Simulation summary

| Formula | System | Functional | Remark | Result |
|---|---|---|---|---|
| amorphous InGaZnO4 (cooled at 3 K/ps) | O atom (neighbours In at 2.06 Å (which has 6 O), In at 2.07 Å (5 O), In at 2.09 Å (5 O)), defect-free, quenched sample 2, 1 eV broadening, energy scale calibrated to ZnO's measured peak | r²SCAN with half a core hole | such values missed their lab check; a learned potential made the glass | X-ray absorption onset E_onset at the O K edge (0.25 Mb criterion) 531.29 eV; spectral centroid Ec of the oxygen K-edge absorption in the range 528 to 548 eV 538.60 eV; O K-edge NEXAFS peak position (1st of 5) 532.7 eV; energy position of oxygen K-edge XANES peak 2 of 5 535.0 eV; energy of the 3rd of 5 absorption maxima at the oxygen K edge 538.4 eV; photon energy of the 4th of 5 absorption maxima at the oxygen K edge 541.9 eV |
| amorphous In-Zn mixed oxide with a molar In-to-Zn ratio of 1:3 | O atom (neighbours Zn at 1.84 Å (which has 3 O), Zn at 1.92 Å (4 O), Zn at 2.01 Å (4 O), Zn at 2.12 Å (5 O); 2.83 Å from the defect) at an O vacancy (charge +2; the missing O was bonded to 2 In and 1 Zn; nearest metals In at 2.3 Å, Zn at 2.3 Å, In at 2.7 Å, Zn at 2.8 Å and Zn at 2.9 Å), 1 eV broadening, energies calibrated against the measured ZnO peak | r²SCAN with half a core hole | such values missed their lab check; a learned potential made the glass | X-ray absorption onset E_onset at the O K edge (0.25 Mb criterion) 531.51 eV; spectral centroid Ec of the oxygen K-edge absorption in the range 528 to 548 eV 538.95 eV; O K-edge NEXAFS peak position (1st of 2) 534.7 eV; energy position of oxygen K-edge XANES peak 2 of 2 537.2 eV |
| amorphous 2:1:2 indium-gallium-zinc oxide | O atom (of a hydroxyl; neighbours Ga at 1.88 Å (which has 4 O), Zn at 2.03 Å (4 O), Zn at 2.14 Å (6 O); H at 1.020 Å; 1.02 Å from the defect) at interstitial H (charge +1; as a hydroxyl; nearest metals Ga at 2.3 Å, Ga at 2.3 Å, Zn at 2.7 Å, In at 2.8 Å and Zn at 3.0 Å), 1 eV broadening, energies calibrated against the measured ZnO peak | r²SCAN with half a core hole | such values missed their lab check; a learned potential made the glass | X-ray absorption onset E_onset at the O K edge (0.25 Mb criterion) 534.80 eV; spectral centroid Ec of the oxygen K-edge absorption in the range 528 to 548 eV 540.54 eV; O K-edge NEXAFS peak position (1st of 4) 536.8 eV; energy position of oxygen K-edge XANES peak 2 of 4 540.6 eV; energy of the 3rd of 4 absorption maxima at the oxygen K edge 542.5 eV; photon energy of the 4th of 4 absorption maxima at the oxygen K edge 546.6 eV |
| amorphous 5:1:6 indium-gallium-zinc oxide | mean spectrum of 8 random O atoms, defect-free, melt-quenched sample 1, broadened by 1 eV, energy scale aligned to the experimental peak of ZnO | r²SCAN with half a core hole | such values missed their lab check; a learned potential made the glass | X-ray absorption onset E_onset at the O K edge (0.25 Mb criterion) 531.66 eV; spectral centroid Ec of the oxygen K-edge absorption in the range 528 to 548 eV 538.62 eV; O K-edge NEXAFS peak position (1st of 2) 534.3 eV; energy position of oxygen K-edge XANES peak 2 of 2 538.0 eV |